[r2SCAN+rVV10//rev-vdW-DF2] CCN adsorbed on Al/Co-terminated CoAl(110) (remark: the same calculation in rev-vdW-DF2 missed its lab check; the slab's lower magnetic state isn't used): ΔEf (vs. CH4(g), NH3(g), H2(g)) = 4.30 eV
[r2SCAN+rVV10//rev-vdW-DF2] Ti(N(CH3)2)2Cp adsorbed on Al-terminated γ-TiAl(110) (remark: the same calculation in rev-vdW-DF2 missed its lab check; the slab's lower magnetic state isn't used): ΔEf [Ti(s), CH4(g), NH3(g), H2(g) reference] = 6.71 eV
[HISS] interstitial oxygen in amorphous indium gallium zinc oxide (In:Ga:Zn = 5:1:6), at a site where it rests at charge 0 as a peroxide ion, with O bonded to Ga at 1.88 Å, In at 2.37 Å, and O bonded to Zn at 2.01 Å, Zn at 2.12 Å, In at 2.36 Å, Fermi level at the conduction band minimum, against ½O2 (remark: a learned potential made the glass; not checked against measurements, and a related check on crystals missed; a single hole may be bound too weakly; one site in one model; includes a lasting rearrangement of the glass): energy of formation for charge state -1 = -0.10 eV
[RPBE//rev-vdW-DF2] CCN on the Al-terminated (110) surface of Al3Ta (remark: the same calculation in rev-vdW-DF2 missed its lab check): ΔEf (vs. CH4(g), NH3(g), H2(g)) = 4.37 eV
[DFT-HSE06] interstitial fluorine in amorphous indium gallium zinc oxide (In:Ga:Zn = 1:3:2), at a site where it rests at charge -1 as a fluoride ion, with F bonded to Zn at 2.04 Å, Ga at 2.20 Å, In at 2.51 Å, Fermi level at the conduction band minimum, against ½F2 (remark: a learned potential made the glass; not checked against measurements; one site in one model; includes a lasting rearrangement of the glass): energy of formation for charge state -1 = -3.68 eV
[HSE06 (relaxed in HSE06)] O_i in a-Ga-Zn-O (Ga:Zn = 1:5), at a site where it rests at charge 0 as a peroxide ion, with O bonded to Zn at 1.97 Å, Zn at 2.26 Å, Zn at 2.31 Å, Zn at 2.35 Å, and O bonded to Zn at 2.01 Å, Zn at 2.16 Å, Fermi level at the conduction band minimum, against ½O2 (remark: a learned potential made the glass; not checked against measurements, and a related check on crystals missed; one site in one model): energy of formation for charge state 0 = 0.62 eV, energy of formation for charge state -2 = -1.50 eV
[RPBE//rev-vdW-DF2] H atom adsorbed on the Rh(211) surface (remark: the same calculation in rev-vdW-DF2 missed its lab check): ΔEf (vs. H2(g)) = -0.43 eV
[r2SCAN+rVV10//rev-vdW-DF2] Mo2N(001) slab (β phase, Mo/N termination) with Mo(NH3)Cl5 adsorbed (remark: the same calculation in rev-vdW-DF2 missed its lab check; may include the slab's own magnetism; some starts fell apart, so it may be short-lived): ΔEf [Mo(s), HCl(g), NH3(g), H2(g) reference] = -7.85 eV
[RPBE//rev-vdW-DF2] C* on Ru(10-15) with 14.8 pre-adsorbed O* per nm², lateral cell area: 1.35 nm² (remark: the same calculation in rev-vdW-DF2 missed its lab check on clean surfaces; the surface itself rearranges; the layer rearranges into a higher form than its reference, and a lower one may exist; the search may have missed a lower arrangement of the layer): reaction energy of formation from gaseous CH4 and gaseous H2 = 2.69 eV, adsorption energy relative to that on the clean surface (positive = destabilized) = 1.28 eV
[RPBE//rev-vdW-DF2] Rh(C2H4)2Cp adsorbed on Si-terminated MnP-type RhSi(011) (axes b < a < c) (remark: the same calculation in rev-vdW-DF2 missed its lab check): formation energy (against Rh(C2H4)2Cp(g)) = 0.36 eV, formation energy, ΔE_form, using solid Rh, CH4 gas and H2 gas as references = 11.72 eV
[r2SCAN+rVV10//rev-vdW-DF2] Co(tmeda) adsorbed on Si-terminated CoSi2(111) precovered with 2.7 Co per nm², 1.12 nm² cell, tmeda: tetramethylethylenediamine (remark: the same calculation in rev-vdW-DF2 missed its lab check on clean surfaces; may include the slab's own magnetism): ΔEf [Co(s), CH4(g), NH3(g), H2(g) reference] = 4.32 eV, adsorption energy relative to that on the clean surface (positive = destabilized) = -0.06 eV
[DFT-HSE06] interstitial H near the interface of HfO2/SiO2 on Si(001), 1.0 Å into the Si from interface 1, the upper (001) face of Si against SiO2, bonded to 2 Si at charge +1, bonded to 1 Si at charge -1, Fermi level at the VBM of Si, against H2 molecules (remark: one site in one model; probably a metastable form; not checked against measurements): formation energy for a defect charge of 0 = 1.62 eV
[optB88-vdW//rev-vdW-DF2] BBB* on Si-terminated t-MoSi2(112) (remark: the same calculation in rev-vdW-DF2 missed its lab check): reaction energy of formation from gaseous BH3 and gaseous H2 = -1.54 eV
[HISS] O-site F dopant in low-density a-InGaZnO4 (5.53 g/cc), O site originally coordinated by Ga (1.90 Å) and three In (2.25, 2.25, 2.32 Å), EF at the CBM, referenced to ½F2 and ½O2 (remark: a learned potential made the glass; not checked against measurements; one site in one model): energy of formation for charge state +1 = -0.88 eV
[RPBE//rev-vdW-DF2] C2 adsorbed on Si-terminated Mo3Si(110) (remark: the same calculation in rev-vdW-DF2 missed its lab check): reaction energy of formation from gaseous CH4 and gaseous H2 = 4.11 eV
[RPBE//rev-vdW-DF2] W(CH2)* on Si-terminated t-WSi2(112) (remark: the same calculation in rev-vdW-DF2 missed its lab check): formation energy, ΔE_form, using solid W, CH4 gas and H2 gas as references = 1.70 eV
[DFT-r2SCAN] Cl on O's site in amorphous In-Ga oxide (In:Ga = 3:1), mean over sites, Fermi level at the conduction band minimum, against ½Cl2 and ½O2 (remark: a learned potential made the glass; not checked against measurements; some sites trap no further electrons): energy of formation for charge state +1 = 1.86 eV
[DFT-HSE06] an O vacancy near the interface of amorphous Al2O3 on amorphous InGaZnO4, 5.1 Å into the amorphous InGaZnO4 from interface 1, at a site bonded to 2 Ga + 2 Zn, Fermi level at the VBM of amorphous InGaZnO4, against O2 molecules (remark: one site in one model; not checked against measurements): formation energy for a defect charge of +1 = 1.60 eV, formation energy for a defect charge of 0 = 4.06 eV
[optB88-vdW//rev-vdW-DF2] adsorbed CHNH2 on Mo(111) (remark: the same calculation in rev-vdW-DF2 missed its lab check): ΔEf (vs. CH4(g), NH3(g), H2(g)) = 0.63 eV
[DFT-r2SCAN] near-interfacial H_i defect in the SiO2-on-Si(001) structure (model #2), 5.3 Å into the amorphous SiO2 from interface 1, bonded to 1 O at charge +1, bonded to 1 Si at charge -1, Fermi level at the VBM of Si, against H2 molecules (remark: one site in one model; not checked against measurements): formation energy for a defect charge of +1 = 1.20 eV, formation energy for a defect charge of 0 = 2.26 eV
[rev-vdW-DF2] COH_ad on N-term. ε-TaN(10-11) (remark: this method missed its lab check): ΔEf (vs. CH4(g), H2O(g), H2(g)) = 0.92 eV
[rev-vdW-DF2] CH3N(CH3)CH2CH(O)N(CH3)CH3 adsorbed on Co(0001) (remark: this method missed its lab check): energy of formation from CH4(g), NH3(g), H2O(g) and H2(g) = 4.59 eV
[HISS] O_i point defect near the interface of a-SiO2 on a-InGaZnO4, 1.1 Å from interface 2 in a-InGaZnO4, bonded to 3 In for q = +2 and to 1 Ga + 2 Zn for q = -2, EF at the VBM of a-InGaZnO4, relative to O2 molecules (remark: one site in one model; not converged with the cell's size; not checked against measurements): formation energy for a defect charge of -2 = 5.59 eV
[HISS] an N vacancy near the interface of amorphous Al2O3 on amorphous Si3N4, 0.2 Å into the amorphous Si3N4 from interface 2, at a site bonded to 2 Al + 2 Si, Fermi level at the VBM of amorphous Si3N4, against N2 molecules (remark: one site in one model; the defect moves or rebonds away from this site; includes a wider rearrangement of the stack; not converged with the cell's size; not checked against measurements): formation energy for a defect charge of +3 = -2.81 eV